* SrMgZnGa2 [I-4m2], (100) surface, 4.4 Å film: DFT (PBEsol) work function 3.1 eV
* tetragonal EuGa2Al2 [#139], (100) surface plane, 4.2 Å thick film: DFT (r2SCAN) work function 4.0 eV
* Rb2RuCl5Br [I4mm], (100) surface, 3.5 Å film: DFT (PBEsol) work function 5.6 eV
* orthorhombic Au8Ag3Al2 [#65], (010) surface plane, 14.9 Å thick film: DFT (PBEsol) work function 4.3 eV
* cubic MgYHgTl [#216], (110) surface plane, 15.3 Å thick film: DFT (r2SCAN) work function 3.9 eV
* Ti3Zn2O, (001) surface slab, ~8 Å thick, indexed on the ordered crystal's axes, outermost Ti replaced by Zr: hybrid DFT (HSE06) work function 3.3 eV
* YRhPdZn [F-43m], (110) surface, 4.5 Å film: optB86b-vdW work function 3.6 eV
* monoclinic Ag4CuAl3 [#10], (110) surface plane, 7.4 Å thick film: N12 work function 4.2 eV
* orthorhombic CsUAuTe3 [#63], (110) surface plane, 8.4 Å thick film: DFT-LDA work function 3.9 eV
* tetragonal Pu2Ni2Sn [#127], (100) surface plane, 3.5 Å thick film: DFT (PBEsol) (remark: not the ground state) work function 3.0 eV
* tetragonal La2Sb [#129], (101) surface plane, 4.1 Å thick film: hybrid DFT (HSE06) work function 2.7 eV
* tetragonal CaGa3Al [#107], (100) surface plane, 8.6 Å thick film: r2SCAN+SOC work function 4.0 eV
* MgZr, (001) surface slab, ~10 Å slab cut parallel to the {100} planes of the cubic parent structure: DFT (PBEsol) work function 3.7 eV
* Mg3PtPd2 [P4/mmm], (101) surface, 11.5 Å film: vdW-DF-cx work function 3.5 eV
* orthorhombic Y2IrNi [#38], (010) surface plane, 3.9 Å thick film: r2SCAN+rVV10 work function 2.9 eV
* TaVGe [P4/nmm], (100) surface, 8.9 Å film: DFT (PBEsol) work function 4.4 eV
* Ta3Pd [Cmmm], (100) surface, 5.2 Å film: DFT (r2SCAN) work function 3.9 eV
* TaWSe4 [Pmma], sheet, 1 layer: r2SCAN+rVV10 work function 5.5 eV
* tetragonal CaRuNiGa2 [#119], (100) surface plane, 8.3 Å thick film: hybrid DFT (HSE06) work function 3.9 eV
* tetragonal LaIrRhSb2 [#129], (100) surface plane, 6.8 Å thick film: DFT (PBEsol) work function 4.1 eV
* RhPt3In, (001) film, about 8 Å thick ({110} on the underlying tetragonal axes), with Cd for the outermost In: HISS+SOC (remark: doubtful: this k-mesh is coarse for a metal) work function 5.0 eV
* InNiGe [F-43m], (110) surface, 6.3 Å film: DFT (r2SCAN) work function 4.5 eV
* monoclinic ordered In0.5Ga0.5Bi [#12], (110) surface plane, 12.8 Å thick film: DFT (r2SCAN) work function 4.1 eV
* tetragonal AlBAs2 [#115], (100) surface plane, 5.5 Å thick film: hybrid DFT (HSE06) (remark: doubtful) work function 5.2 eV
* trigonal TaWN [#156], (11-20) surface plane, 6.1 Å thick film: TM work function 3.7 eV
* tetragonal CaRuCuSi2 [#119], (100) surface plane, 11.9 Å thick film: DFT (r2SCAN) work function 4.0 eV
* IrTe5 [C2/m], (010) surface, 10.2 Å film: hybrid DFT (HSE06) work function 4.9 eV
* Co2Ge, (100) surface slab, approximately 7 Å thick, with Pt on the outermost Co sites: HISS (remark: doubtful: the run may have ended in a false, metastable or unconverged electronic or spin state) work function 4.8 eV
* NbMoSe3Te [Pmn21], sheet, 1 layer: vdW-DF-cx (remark: doubtful) work function 5.5 eV
* tetragonal Ir8Pt [#139], (101) surface plane, 10.4 Å thick film: DFT (r2SCAN) work function 5.3 eV
* Mg4Pt5Cu [P4/mmm], (110) surface, 8.3 Å film: hybrid DFT (HSE06) work function 4.2 eV
* tetragonal Ag2Cu3 [#123], (100) surface plane, 9.7 Å thick film: DFT (PBEsol) work function 4.4 eV